Relaxed structures from a DFT study of N on O's site near the interface of amorphous HfO2 on amorphous InGaZn4O7

They can include metastable forms and reference structures, such as a clean host or a free molecule. Learned potentials proposed many of the starting structures, and made any amorphous part.

A periodic cell (Ga11Hf40In11NO156Zn44, charge +2, net moment 1 μB), relaxed in r2SCAN:
263
Lattice="11 0 0 0 11 0 0 0 26.5684" pbc="T T T"
O 4.417 8.54 0.443
O 2.887 6.496 0.547
O 0.138 7.255 0.605
In 1.509 2.523 0.838
O 6.886 9.051 0.772
Zn 1.995 8.242 0.915
O 9.738 9.523 0.858
Zn 0.12 10.878 1.017
Zn 7.31 7.159 1.137
Zn 5.945 1.835 1.408
O 1.312 4.497 1.426
O 6.133 5.59 1.351
O 5.181 0.034 1.489
O 1.781 9.988 1.498
In 8.037 10.576 1.56
N 4.542 8.117 1.737
Zn 4.339 6.146 1.924
O 10.873 1.631 2
Zn 3.322 10.982 2.1
Zn 10.146 7.982 2.216
O 7.832 1.486 2.309
O 2.655 1.817 2.46
O 5.438 3.251 2.6
Zn 5.606 9.379 2.648
O 8.908 4.172 2.692
Zn 6.923 4.439 2.714
Ga 9.326 2.414 2.778
O 8.42 7.308 2.79
Zn 1.468 5.227 3.152
O 3.462 5.592 3.586
O 7.127 10.051 3.601
Zn 1.024 1.843 3.7
In 3.751 3.232 3.687
O 0.123 6.53 3.654
O 10.324 9.197 3.923
O 4.105 10.46 3.944
In 9.043 5.756 4.135
Zn 5.831 0.344 4.411
O 1.765 3.582 4.365
O 10.024 1.892 4.502
O 2.294 8.273 4.542
O 7.098 4.904 4.643
Zn 8.261 8.783 4.552
Zn 10.201 10.962 4.733
Ga 0.466 7.973 4.761
O 5.005 2.081 5.039
Ga 3.464 6.821 5.009
O 1.366 0.283 5.061
Ga 2.827 9.982 5.133
Zn 6.369 3.376 5.474
O 5.08 7.411 5.607
O 8.296 7.226 5.683
Zn 1.022 4.641 5.877
O 10.055 4.963 5.859
Zn 9.575 3.064 6.102
Zn 6.544 6.163 6.115
O 8.921 10.365 6.079
O 2.4 6 6.352
O 6.037 10.854 6.365
Ga 1.225 1.33 6.624
O 0.157 7.918 6.57
O 7.786 2.41 6.703
Zn 5.372 8.988 6.743
Zn 4.699 1.301 6.788
Ga 7.722 0.491 6.93
O 0.502 2.985 6.893
O 5.357 4.523 6.874
O 3.35 9.507 6.864
In 9.478 6.581 7.337
O 2.877 1.133 7.409
Zn 10.25 9.559 7.385
Zn 3.741 5.2 7.638
O 0.087 0.326 7.667
Zn 1.896 7.587 7.712
O 7.645 5.526 7.961
O 6.344 8.32 8.324
In 6.612 3.65 8.411
O 5.254 2.026 8.505
Ga 2.692 10.456 8.455
O 7.717 0.265 8.737
Zn 0.647 3.877 8.705
O 10.759 5.604 8.709
O 9.422 8.387 8.738
O 1.43 9.135 8.821
O 2.606 4.13 8.93
O 3.454 6.894 8.861
Zn 3.323 2.338 9.226
Ga 0.243 0.927 9.42
Zn 4.644 8.347 9.452
Zn 5.754 0.552 9.64
In 6.757 6.452 9.611
O 4.209 10.244 9.585
O 2.045 0.771 9.82
O 10.675 2.601 9.788
In 7.722 9.343 9.79
O 5.336 4.902 9.995
Zn 8.285 1.362 10.416
O 7.382 3.134 10.394
In 10.96 8.964 10.356
O 10.102 10.894 10.37
In 3.285 5.516 10.499
Ga 10.32 5.924 10.453
O 6.069 8 10.843
O 8.465 6.129 10.857
O 4.095 2.086 11.038
O 0.59 7.113 11.041
O 6.926 10.984 11.088
Zn 5.586 3.36 11.352
O 8.959 8.871 11.492
In 3.326 10.98 11.526
Zn 8.44 4.279 11.63
O 10.441 4.558 11.706
Zn 10.782 2.631 11.755
O 1.578 9.794 11.914
O 2.288 4.588 12.1
O 3.723 6.907 12.09
Zn 2.078 7.962 12.191
Zn 9.408 10.644 12.244
O 9.09 1.615 12.279
Zn 2.758 2.659 12.401
Zn 8.318 7.39 12.543
Ga 5.182 7.957 12.573
O 4.72 9.744 12.571
Zn 6.383 10.786 12.938
O 1.022 1.822 12.959
O 5.144 4.017 13.148
Zn 0.559 5.451 13.084
O 6.563 7.031 13.404
O 3.707 0.938 13.45
O 8.185 4.116 13.549
Zn 3.491 5.109 13.626
Zn 1.044 10.869 13.691
O 6.545 1.619 13.77
O 1.388 7.122 13.781
Ga 8.274 2.285 13.85
O 9.562 6.666 13.873
O 10.208 9.977 13.869
Zn 6.485 5.091 13.96
Zn 10.749 8.132 14.335
O 7.162 9.591 14.28
O 2.952 3.202 14.401
O 10.925 4.27 14.635
Zn 4.081 10.262 14.596
Hf 4.808 2.228 14.669
O 4.523 8.21 14.712
O 2.186 9.726 14.876
Hf 1.128 2.688 14.971
O 9.313 1.529 15.168
Hf 9.28 5.269 15.342
O 3.108 5.761 15.426
Hf 2.582 7.72 15.422
Hf 8.743 10.332 15.363
Hf 6.505 7.847 15.525
O 0.976 0.856 15.6
O 7.259 5.898 15.601
O 4.767 0.683 16.01
O 5.096 3.764 16.019
O 8.469 8.35 16.113
O 8.195 3.765 16.218
O 0.646 7.957 16.167
O 7.539 0.46 16.548
O 10.244 10.012 16.627
O 1.82 3.309 16.803
Hf 1.31 10.275 16.862
O 5.373 6.567 17.017
O 5.873 9.097 17.015
Hf 3.381 4.617 17.085
O 9.82 6.037 17.131
Hf 8.731 2.074 17.202
O 2.908 8.77 17.191
Hf 6.589 4.71 17.356
Hf 10.082 8.05 17.459
Hf 5.846 0.061 17.655
O 1.938 0.696 18.085
O 10.24 3.517 18.055
Hf 4.467 7.92 18.196
O 10.136 1.037 18.304
O 7.232 2.838 18.313
O 2.955 6.209 18.294
Hf 0.9 2.303 18.503
O 4.869 4.257 18.482
O 7.668 5.775 18.721
O 0.32 9.398 18.658
O 8.743 8.66 18.938
O 7.476 0.259 19.024
O 4.722 9.875 18.967
O 5.088 1.485 19.214
O 2.296 3.786 19.222
Hf 9.536 5.101 19.16
O 0.286 6.863 19.364
Hf 9.353 10.608 19.558
O 5.64 7.432 19.861
Hf 1.857 5.684 20.035
Hf 4.172 3.22 20.062
Hf 7.187 1.976 20.292
Hf 7.648 7.723 20.336
O 8.63 3.614 20.368
Hf 1.045 8.753 20.379
O 0.601 1.981 20.516
O 2.372 10.303 20.549
Hf 4.33 10.967 20.541
O 2.766 7.572 20.573
O 10.919 4.667 20.74
O 8.956 1.101 20.869
O 8.953 6.395 20.92
O 5.881 3.414 21.097
O 10.858 10.325 21.068
O 3.305 1.665 21.166
O 3.553 5.001 21.18
O 8.331 9.506 21.322
O 6.144 0.504 21.444
Hf 9.986 2.726 21.553
Hf 4.658 7.396 21.676
Hf 1.567 0.707 21.814
O 4.676 9.453 21.899
O 10.887 7.99 22.134
O 6.676 7.997 22.234
O 1.378 5.983 22.325
Hf 10.221 5.862 22.398
O 7.826 2.542 22.678
O 5.674 5.891 22.696
Hf 6.516 10.062 22.749
Hf 9.836 9.902 22.848
O 1.686 3.267 22.933
Hf 6.502 4.076 22.949
O 10.826 1.109 22.968
O 1.679 9.71 23.001
Hf 2.932 4.669 23.1
O 10.257 3.931 23.197
O 8.247 5.52 23.416
O 3.506 7.338 23.356
Hf 1.467 7.731 23.512
O 4.595 3.453 23.611
O 8.233 10.896 23.58
O 2.39 1.016 23.758
O 8.724 8.354 23.914
Hf 7.087 7.058 24.137
O 5.711 0.542 24.254
Hf 0.503 2.482 24.469
Hf 7.752 1.561 24.623
O 10.947 6.723 24.585
O 5.768 8.758 24.633
O 10.83 9.601 24.71
O 2.48 5.705 24.82
Hf 4.044 1.895 24.858
Zn 9.096 4.189 24.882
O 7.149 3.61 24.966
Hf 1.842 10.481 24.954
O 9.526 2.104 25.106
O 5.575 6.079 25.307
Hf 3.948 7.168 25.392
O 2.227 8.478 25.359
O 2.379 2.945 25.56
O 10.94 4.104 25.721
Hf 9.795 8.118 25.68
O 3.657 10.996 25.791
O 0.808 0.91 26.012
O 8.214 6.899 25.957
Hf 5.616 10.252 26.09
O 7.259 0.497 26.328
Zn 5.909 4.398 26.323
Hf 1.069 5.619 26.316
O 5.078 2.619 26.386

A periodic cell (Ga11Hf40In11NO156Zn44, charge +2, net moment 1 μB), relaxed in r2SCAN:
263
Lattice="11 0 0 0 11 0 0 0 26.5684" pbc="T T T"
O 4.426 8.611 0.071
O 2.987 6.44 0.586
O 0.001 7.146 0.579
In 1.448 2.561 0.832
O 6.809 9.01 0.886
O 9.715 9.505 0.91
Zn 0.074 10.865 1
Zn 7.339 7.14 1.119
Zn 2.715 8.384 1.165
O 1.857 10.059 1.161
O 6.107 5.627 1.348
Zn 5.889 1.835 1.445
O 5.188 0.01 1.504
O 1.319 4.521 1.453
In 8.008 10.562 1.582
O 10.817 1.618 2.004
Zn 4.329 5.998 1.979
Zn 3.314 0.054 2.059
Zn 10.15 7.93 2.198
O 7.757 1.492 2.304
O 2.588 1.839 2.456
O 5.314 3.326 2.535
Zn 5.625 9.202 2.48
N 4.149 8.043 2.598
O 8.848 4.161 2.679
Zn 6.871 4.419 2.716
Ga 9.264 2.401 2.777
O 8.403 7.28 2.797
Zn 1.417 5.207 3.195
O 3.416 5.535 3.643
O 7.071 9.997 3.573
Zn 0.957 1.833 3.702
In 3.691 3.194 3.728
O 0.08 6.513 3.683
O 10.28 9.184 3.923
O 3.94 10.554 3.937
In 9.001 5.729 4.141
Zn 5.741 0.228 4.363
O 1.701 3.556 4.4
O 9.948 1.885 4.503
Zn 8.21 8.728 4.496
O 7.048 4.881 4.639
O 2.211 8.283 4.61
Zn 10.135 10.949 4.735
Ga 0.389 7.96 4.792
O 4.992 2.052 5.006
Ga 3.414 6.841 5.004
O 1.269 0.286 5.077
Ga 2.743 10.001 5.159
Zn 6.334 3.35 5.483
O 8.247 7.206 5.683
O 5.017 7.379 5.676
Zn 0.973 4.635 5.906
O 10.004 4.947 5.872
Zn 9.524 3.049 6.11
Zn 6.498 6.141 6.117
O 8.874 10.363 6.092
O 5.985 10.832 6.347
O 2.347 6.003 6.363
Ga 1.168 1.327 6.64
O 0.089 7.909 6.601
O 7.737 2.399 6.717
Zn 4.655 1.286 6.761
Zn 5.332 8.977 6.758
Ga 7.662 0.477 6.925
O 0.439 2.975 6.919
O 5.318 4.498 6.88
O 3.311 9.521 6.874
In 9.431 6.568 7.344
O 2.834 1.138 7.402
Zn 10.177 9.557 7.392
Zn 3.704 5.203 7.625
O 0.065 0.297 7.697
Zn 1.854 7.573 7.72
O 7.607 5.51 7.967
O 6.314 8.313 8.339
In 6.575 3.632 8.415
O 5.217 2.005 8.49
Ga 2.66 10.452 8.463
O 7.675 0.249 8.736
Zn 0.616 3.871 8.724
O 10.727 5.599 8.717
O 9.38 8.378 8.761
O 2.577 4.125 8.934
O 3.431 6.881 8.872
O 1.423 9.11 8.851
Zn 3.301 2.332 9.218
Ga 0.222 0.918 9.439
Zn 4.613 8.339 9.46
Zn 5.734 0.54 9.629
In 6.726 6.444 9.614
O 4.185 10.238 9.593
O 2.026 0.766 9.828
O 10.654 2.59 9.811
In 7.687 9.335 9.808
O 5.317 4.888 10.008
Zn 8.27 1.347 10.421
O 7.362 3.116 10.398
In 10.927 8.954 10.354
O 10.074 10.887 10.385
In 3.271 5.502 10.502
Ga 10.291 5.917 10.46
O 8.436 6.116 10.864
O 6.046 7.992 10.855
O 4.074 2.086 11.036
O 0.554 7.109 11.065
O 6.902 10.984 11.095
Zn 5.572 3.347 11.36
O 8.935 8.869 11.512
In 3.317 10.98 11.53
Zn 8.421 4.26 11.63
O 10.421 4.55 11.711
Zn 10.773 2.624 11.776
O 1.566 9.797 11.927
O 2.276 4.585 12.112
O 3.707 6.901 12.102
Zn 2.061 7.962 12.184
O 9.08 1.606 12.294
Zn 9.395 10.636 12.262
Zn 2.754 2.657 12.413
Zn 8.299 7.374 12.541
Ga 5.166 7.953 12.582
O 4.708 9.743 12.584
Zn 6.373 10.788 12.946
O 1.019 1.821 12.98
Zn 0.556 5.452 13.072
O 5.138 4.015 13.156
O 6.548 7.028 13.417
O 3.718 0.95 13.455
O 8.18 4.109 13.557
Zn 3.483 5.114 13.635
Zn 1.04 10.873 13.695
O 6.543 1.619 13.781
O 1.382 7.125 13.786
Ga 8.273 2.277 13.866
O 9.56 6.656 13.859
O 10.205 9.983 13.895
Zn 6.477 5.085 13.974
Zn 10.732 8.127 14.32
O 7.159 9.594 14.29
O 2.958 3.209 14.415
O 10.935 4.266 14.631
Zn 4.082 10.275 14.599
Hf 4.813 2.24 14.681
O 4.521 8.215 14.722
O 2.19 9.745 14.88
Hf 1.137 2.693 14.988
O 9.321 1.531 15.183
Hf 9.282 5.255 15.322
O 3.11 5.772 15.442
Hf 2.585 7.731 15.409
Hf 8.736 10.329 15.378
Hf 6.517 7.847 15.524
O 0.972 0.866 15.63
O 7.271 5.896 15.606
O 4.76 0.693 16.021
O 5.124 3.781 16.034
O 0.635 8.005 16.149
O 8.493 8.339 16.103
O 8.209 3.758 16.23
O 7.521 0.481 16.526
O 10.221 10.034 16.687
O 1.841 3.318 16.818
Hf 1.31 10.273 16.866
O 5.391 6.571 17.015
O 5.886 9.105 17.011
Hf 3.402 4.637 17.109
O 9.834 6.004 17.111
Hf 8.733 2.063 17.213
O 2.902 8.768 17.185
Hf 6.613 4.729 17.369
Hf 10.111 8.008 17.477
Hf 5.844 0.071 17.657
O 1.971 0.671 18.105
O 10.255 3.482 18.089
Hf 4.476 7.931 18.182
O 10.181 1.021 18.296
O 7.26 2.88 18.33
O 2.978 6.222 18.316
Hf 0.948 2.29 18.511
O 4.902 4.275 18.497
O 0.351 9.361 18.662
O 7.709 5.842 18.754
O 8.757 8.655 18.916
O 7.52 0.294 18.987
O 4.726 9.884 18.97
O 5.109 1.494 19.209
O 2.331 3.789 19.227
Hf 9.593 5.111 19.185
O 0.26 6.791 19.289
Hf 9.365 10.581 19.576
O 5.638 7.409 19.82
Hf 4.202 3.226 20.076
Hf 1.858 5.674 20.062
Hf 7.221 1.996 20.288
Hf 7.67 7.64 20.261
O 8.659 3.645 20.39
Hf 1.096 8.79 20.393
O 0.65 1.982 20.518
O 2.764 7.565 20.612
O 2.418 10.306 20.633
Hf 4.38 10.973 20.567
O 10.963 4.659 20.748
O 9.001 1.14 20.822
O 8.995 6.383 20.958
O 5.914 3.414 21.103
O 10.894 10.348 21.067
O 3.36 1.67 21.202
O 3.588 4.996 21.192
O 8.373 9.52 21.288
O 6.198 0.518 21.421
Hf 10.041 2.747 21.557
Hf 4.71 7.373 21.654
Hf 1.603 0.737 21.873
O 4.763 9.432 21.875
O 6.751 7.954 22.137
O 10.988 7.975 22.07
O 1.424 5.934 22.314
Hf 10.251 5.897 22.464
O 5.769 5.882 22.643
O 7.879 2.537 22.69
Hf 6.667 10.007 22.655
O 1.732 3.197 22.907
Hf 9.954 9.862 22.88
O 10.838 1.154 22.963
Hf 6.532 4.059 22.954
Hf 2.94 4.638 23.11
O 1.576 9.732 23.084
O 10.331 3.94 23.208
O 3.604 7.353 23.361
O 8.303 5.454 23.478
Hf 1.568 7.704 23.48
O 4.629 3.476 23.614
O 8.32 10.873 23.56
O 2.372 0.981 23.832
O 8.889 8.242 23.781
Hf 7.155 7.082 24.089
O 5.749 0.629 24.241
Hf 0.55 2.477 24.482
O 10.99 6.72 24.509
O 6.113 8.899 24.478
Hf 7.754 1.485 24.627
Hf 4.067 1.885 24.842
O 2.479 5.694 24.798
O 10.76 9.715 24.823
Zn 9.132 4.128 24.867
O 7.171 3.562 24.989
O 9.534 2.152 25.119
Hf 1.842 10.434 25.102
O 5.651 6.097 25.243
O 2.144 8.385 25.33
Hf 3.968 7.136 25.418
O 2.421 2.95 25.572
O 10.998 4.115 25.739
Hf 9.867 8.103 25.672
O 3.704 0.05 25.778
O 8.197 7.015 25.93
O 0.788 0.955 26.035
Hf 5.604 10.196 26.027
O 7.321 0.395 26.304
Zn 5.918 4.434 26.288
O 5.141 2.646 26.379
Hf 1.104 5.667 26.352

A periodic cell (Ga11Hf40In11NO156Zn44, charge +4, net moment 1 μB), relaxed in r2SCAN:
263
Lattice="11 0 0 0 11 0 0 0 26.5684" pbc="T T T"
O 4.324 8.583 0.517
O 2.941 6.513 0.565
O 0.14 7.231 0.608
In 1.479 2.528 0.84
Zn 1.9 8.234 0.881
O 9.71 9.502 0.863
O 6.752 9.035 0.967
Zn 0.081 10.887 0.991
Zn 7.327 7.154 1.172
O 6.108 5.621 1.335
O 1.363 4.507 1.429
O 1.764 10.004 1.43
O 5.151 0.056 1.472
Zn 5.883 1.868 1.472
In 8.031 10.573 1.581
N 4.41 8.189 1.723
Zn 4.302 5.96 1.893
O 10.824 1.639 1.978
Zn 3.283 0.004 2.075
Zn 10.134 7.97 2.235
O 7.772 1.509 2.273
O 2.616 1.812 2.473
O 5.313 3.362 2.538
O 8.857 4.18 2.692
Zn 6.878 4.455 2.728
Zn 5.613 9.432 2.665
Ga 9.278 2.422 2.766
O 8.409 7.307 2.813
Zn 1.434 5.24 3.163
O 3.429 5.623 3.59
O 7.147 10.084 3.635
Zn 0.973 1.854 3.69
In 3.698 3.224 3.724
O 0.095 6.54 3.657
O 10.315 9.203 3.93
O 4.144 10.385 3.89
In 9.011 5.755 4.154
Zn 5.84 0.347 4.444
O 1.722 3.592 4.367
O 9.99 1.891 4.486
O 2.276 8.28 4.545
O 7.057 4.91 4.647
Zn 8.261 8.8 4.598
Zn 10.189 10.967 4.731
Ga 0.45 7.975 4.773
O 1.388 0.3 5.038
O 5 2.076 5.019
Ga 3.446 6.835 5.026
Ga 2.833 9.985 5.105
Zn 6.357 3.381 5.503
O 5.063 7.421 5.622
O 8.266 7.227 5.701
Zn 0.991 4.653 5.888
O 10.025 4.964 5.869
Zn 9.56 3.061 6.104
Zn 6.517 6.168 6.134
O 8.915 10.368 6.084
O 2.379 5.999 6.361
O 6.033 10.866 6.385
Ga 1.229 1.343 6.605
O 0.134 7.906 6.577
O 7.772 2.417 6.705
Zn 4.698 1.316 6.797
Zn 5.367 8.994 6.765
O 3.375 9.567 6.835
Ga 7.723 0.502 6.934
O 0.482 2.985 6.891
O 5.336 4.516 6.889
O 2.874 1.171 7.406
In 9.447 6.58 7.352
Zn 10.245 9.555 7.38
O 0.104 0.314 7.644
Zn 3.718 5.195 7.644
Zn 1.833 7.536 7.746
O 7.611 5.545 7.995
In 6.596 3.669 8.437
O 6.332 8.328 8.36
Ga 2.68 10.463 8.417
O 5.241 2.038 8.526
O 7.717 0.274 8.739
Zn 0.631 3.88 8.705
O 10.769 5.625 8.707
O 9.416 8.392 8.741
O 1.438 9.129 8.812
O 3.438 6.899 8.865
O 2.59 4.138 8.956
Zn 3.315 2.345 9.22
Ga 0.222 0.929 9.392
Zn 4.619 8.355 9.466
Zn 5.763 0.535 9.609
O 4.192 10.257 9.572
In 6.729 6.477 9.659
O 2.026 0.777 9.798
O 10.645 2.598 9.77
In 7.726 9.351 9.795
O 5.321 4.912 10.034
In 10.956 8.961 10.338
Zn 8.278 1.368 10.416
O 7.363 3.134 10.414
O 10.102 10.888 10.359
In 3.275 5.546 10.504
Ga 10.316 5.929 10.453
O 8.46 6.138 10.867
O 6.014 8.045 10.89
O 0.589 7.117 11.043
O 4.057 2.08 11.074
O 6.916 10.987 11.078
Zn 5.575 3.356 11.371
O 8.957 8.874 11.494
In 3.279 10.983 11.462
Zn 8.439 4.282 11.624
Zn 10.761 2.618 11.736
O 10.443 4.551 11.693
O 1.574 9.79 11.914
O 2.285 4.624 12.119
O 3.719 6.925 12.124
Zn 2.053 7.954 12.209
Zn 9.432 10.639 12.24
O 9.089 1.6 12.28
Zn 2.692 2.714 12.315
Zn 8.33 7.397 12.553
Ga 5.157 7.998 12.637
O 4.693 9.85 12.629
O 1.028 1.802 12.918
Zn 6.444 10.789 12.929
Zn 0.527 5.449 13.095
O 5.155 4.024 13.176
O 6.574 7.048 13.411
O 3.648 0.886 13.501
O 8.198 4.112 13.545
Zn 3.52 5.135 13.602
Zn 1.056 10.818 13.685
O 6.553 1.624 13.76
O 1.383 7.104 13.799
Ga 8.294 2.284 13.854
Zn 6.519 5.114 13.934
O 9.577 6.643 13.871
O 10.215 9.957 13.87
O 2.989 3.037 14.315
O 7.171 9.592 14.28
Zn 10.746 8.115 14.353
O 10.933 4.232 14.628
Hf 4.874 2.264 14.713
O 4.532 8.188 14.679
Zn 4.11 10.209 14.681
Hf 1.115 2.63 14.948
O 2.208 9.68 14.876
O 9.35 1.533 15.165
Hf 9.298 5.245 15.344
O 3.104 5.695 15.41
Hf 2.577 7.67 15.438
Hf 8.761 10.328 15.362
Hf 6.536 7.834 15.527
O 0.979 0.803 15.565
O 7.279 5.887 15.603
O 4.788 0.654 15.976
O 5.098 3.741 16.046
O 8.482 8.341 16.108
O 8.199 3.751 16.212
O 0.661 7.941 16.182
O 7.546 0.478 16.52
O 10.25 9.994 16.633
O 1.855 3.266 16.742
Hf 1.324 10.248 16.861
O 5.385 6.572 17.003
O 5.881 9.101 16.994
Hf 3.38 4.604 17.123
O 9.835 6.025 17.127
Hf 8.746 2.069 17.204
O 2.933 8.765 17.179
Hf 6.616 4.727 17.37
Hf 10.09 8.036 17.468
Hf 5.87 0.061 17.652
O 1.956 0.683 18.061
O 10.265 3.516 18.053
Hf 4.489 7.925 18.191
O 10.167 1.034 18.287
O 7.257 2.859 18.319
O 2.956 6.225 18.274
Hf 0.922 2.293 18.486
O 4.895 4.277 18.491
O 7.694 5.787 18.723
O 0.336 9.39 18.659
O 8.755 8.659 18.942
O 7.51 0.28 18.993
O 4.747 9.875 18.958
O 5.095 1.489 19.186
O 2.328 3.799 19.157
Hf 9.566 5.103 19.16
O 0.289 6.855 19.359
Hf 9.378 10.611 19.548
O 5.668 7.446 19.86
Hf 1.872 5.685 20.027
Hf 4.196 3.22 20.06
Hf 7.219 2 20.277
Hf 7.672 7.725 20.346
O 8.654 3.628 20.377
Hf 1.06 8.75 20.38
O 0.635 1.983 20.502
O 2.387 10.299 20.545
Hf 4.336 10.973 20.521
O 2.784 7.569 20.565
O 10.951 4.664 20.736
O 8.982 1.113 20.848
O 8.97 6.392 20.934
O 5.898 3.412 21.095
O 10.875 10.324 21.064
O 3.323 1.667 21.162
O 3.552 4.98 21.165
O 8.341 9.519 21.315
O 6.168 0.517 21.399
Hf 10.02 2.726 21.543
Hf 4.681 7.421 21.665
Hf 1.586 0.704 21.81
O 4.694 9.477 21.899
O 10.902 7.99 22.138
O 1.396 5.987 22.323
O 6.682 8.031 22.265
Hf 10.243 5.856 22.402
O 7.835 2.536 22.681
O 5.705 5.899 22.651
Hf 6.555 10.111 22.695
Hf 9.864 9.902 22.849
O 1.715 3.274 22.943
O 10.846 1.115 22.956
Hf 6.524 4.079 22.951
O 1.683 9.71 23.009
Hf 2.958 4.68 23.094
O 10.278 3.927 23.195
O 3.525 7.331 23.343
O 8.266 5.524 23.446
Hf 1.481 7.725 23.513
O 4.619 3.457 23.611
O 8.266 10.909 23.553
O 2.39 1.017 23.765
O 8.734 8.359 23.916
Hf 7.1 7.058 24.13
O 5.737 0.501 24.238
Hf 0.527 2.475 24.461
Hf 7.775 1.554 24.624
O 10.96 6.715 24.585
O 10.841 9.606 24.727
Hf 4.041 1.911 24.849
O 2.511 5.718 24.822
O 5.676 8.667 24.764
Zn 9.123 4.169 24.88
O 7.181 3.599 24.967
Hf 1.85 10.477 24.964
O 9.548 2.097 25.102
O 5.57 6.015 25.263
Hf 4.004 7.186 25.35
O 2.248 8.466 25.361
O 2.408 2.946 25.578
O 10.969 4.094 25.732
Hf 9.807 8.114 25.673
O 3.676 0.002 25.778
O 0.816 0.918 26.007
O 8.179 6.972 25.98
Hf 5.612 10.285 26.074
O 7.322 0.375 26.282
Zn 5.928 4.375 26.305
Hf 1.104 5.606 26.31
O 5.141 2.569 26.362
